Calculated properties

Task: estimate the LDA result for Sc4Se3N (space group Pm-3m) (remark: doubtful: it includes the strain energy of another functional's geometry).
Answer: E_mix (ref. ScSe and ScN, both Fm3̄m) 343.3 meV per atom

Task: estimate the r²SCAN result for Sc₄SeN₃ (space group Pm3̄m) (remark: doubtful: it includes the strain energy of another functional's geometry).
Answer: E_mix (ref. ScSe and ScN, both Fm3̄m) 455.8 meV per atom